DFT results

Crystal; Space group; System; Method; Remark; ρ(295 K) of a square wire, w = h = 5 nm [micro-ohm cm]; ρ(295 K) of a square wire, w = h = 10 nm [micro-ohm cm]; ρ(295 K) of a square wire, w = h = 20 nm [micro-ohm cm]
TiB; Pnma; (100) top surface, current in that plane and perpendicular to [010], single crystal with fully diffuse surfaces; r²SCAN + a Boltzmann size-effect model; "not checked against measurements; its bulk resistivity comes from a calculation that missed its lab check"; 56.8; 38.6; 29.8
LuOs2Si2; I4/mmm; (101) top surface, current in that plane and perpendicular to [010], single crystal with fully diffuse surfaces; r²SCAN + a Boltzmann size-effect model; "not checked against measurements; its bulk resistivity comes from a calculation that missed its lab check"; 35.6; 26.8; 22.3
Sc2RuIn intermetallic; P4/mmm; (110) single crystal, in-plane transport perpendicular to [1-10], fully diffuse surface scattering (p = 0); r²SCAN + a Boltzmann size-effect model; "not checked against measurements; its bulk resistivity comes from a calculation that missed its lab check"; 20.5; 14.6; 11.7
Au2InGa2 intermetallic; P63/mmc; (10-11) single crystal, transport along [-12-10], fully diffuse surface scattering (p = 0); r²SCAN + a Boltzmann size-effect model; "not checked against measurements; its bulk resistivity comes from a calculation that missed its lab check"; 28.8; 19.1; 14.1